Compound; Symmetry; Case; Functional; Remark; Energy of formation [eV per atom]; observed
Cs4Pb2SnGeI12; Pm; -; revPBE; doubtful: it includes the strain energy of another functional's geometry; -0.92; -
HfNbO4; Pc; -; DFT-PBE; -; -3.00; -
NiPb3P4; I-42m; -; MACE-MPA-0 (machine-learned potential); -; 0.12; -
Sn4S5Se3; Cm; -; SCAN; doubtful: it includes the strain energy of another functional's geometry; -0.42; -
Bi3SbTe6; Cm; atomically thin sheet, 1 layer; r2SCAN+D3(BJ); -; -0.17; -
TaMoSe4; C2/m; atomically thin sheet, 1 layer; SevenNet-0 (machine-learned potential); doubtful: it includes the strain energy of another functional's geometry; -0.78; -
ordered Hf0.5Zr0.5SSe; Cm; -; PBE+D3(BJ); -; -1.51; -
ordered GaTe0.25S0.25Se0.5; P3m1; -; r2SCAN+D3(BJ); -; -0.61; -
Ru2PtNi2Al5; P4/mmm; -; DFT-r2SCAN; -; -0.77; -
Al7P2As2Sb3; R3m; -; DFT-PBEsol; -; -0.27; -
TiSiC2; P3m1; -; DFT-PBEsol; -; -0.11; -
Ta4W2CN5; Pm; -; DFT-r2SCAN; doubtful: it includes the strain energy of another functional's geometry; -0.91; -
Bi2Sb2S3Te3; C2/m; sheet, 1 layer; PBE+D3(BJ); -; -0.19; -
ferroelectric lithium metatantalate; -; -; vdW-DF; doubtful: it includes the strain energy of another functional's geometry; -2.93; formation enthalpy = -1419.2 kJ/mol (hexagonal, 298 K)
ordered In0.75Ga0.25Sb; P-43m; -; MACE-MPA-0+D3(BJ) (machine-learned potential); -; -0.06; -
Cu3AgCl4; P-43m; -; DFT-PBE; -; -0.42; -